Calculated properties

h-BN, oxygen-on-nitrogen substitution complexed with an aluminum-on-boron substitution, at the measured lattice, charge 0, spin 1/2, about Cs symmetry, nucleus: N with 3 B at 1.44 to 1.47 Å, 1.47 Å from the atom with the most spin, mean of 2 alike / r2SCAN on HSE06 geometries / CQ(¹⁴N) -0.52 MHz / N↑ − N↓ in the atom's Voronoi cell 0.054 electrons
GaN, nitrogen vacancy complexed with a beryllium-on-gallium substitution, charge +1, spin 1/2, about C3v symmetry, nucleus: N with 4 Ga at 1.91 to 1.97 Å, 1.91 Å from the atom with the most spin, mean of 3 alike / r2SCAN on HSE06 geometries (remark: this charge is never the stable one) / CQ(¹⁴N) 0.61 MHz / N↑ − N↓ in the atom's Voronoi cell 0.040 electrons